At the r²SCAN ΔSCF on r²SCAN+rVV10 geometries level, a surface W atom (bonded to 10 W, and to Cl of the adsorbate; level with the adsorbate-free surface's top heavy atom; one of 9 alike) beside the adsorbed product of the step MoCl5 → MoCl4* + Cl* on bare W(110) (coverage 0.88 per nm²) (remark: its lab check passed, but had no case like this; the product may have lower forms) shows a core-level W 4f7/2 binding energy (from the Fermi level, calibrated to one measured line) of 31.20 eV, a core-level W 4f7/2 binding-energy shift (relative to the substrate's own line) of -0.19 eV, an initial-state part of the W 4f7/2 shift (relative to the substrate's own line) of 0.02 eV and a final-state (screening) part of the W 4f7/2 shift (relative to the substrate's own line) of -0.21 eV.